HfTl2Se3 (P2_1/m, #11), freestanding sheet, 2 layers thick by HSE → calculated bandgap energy 1.19 eV